* Mn5(TeO3)4Cl2 (space group P2_1/c): r2SCAN+U+rVV10 onset of opposite-spin states below the top of the valence band 0.32 eV, fully spin-polarised energy range at the bottom of the conduction band 0.01 eV
* PdAu2Te4 (space group Imma): r2SCAN+rVV10 E_f -0.1 eV atom⁻¹
* C12H8N2O5 (space group C2/c): r2SCAN+rVV10 volume 10 Å^3/atom
* C18H13N3 (space group P-1): r2SCAN+rVV10 E_f 0.0 eV atom⁻¹